Computed values

crystal  method  real part of the relative permittivity at 633 nm  ε_2 at 633 nm
B2 LaAg  r2SCAN meta-GGA  -2.6  12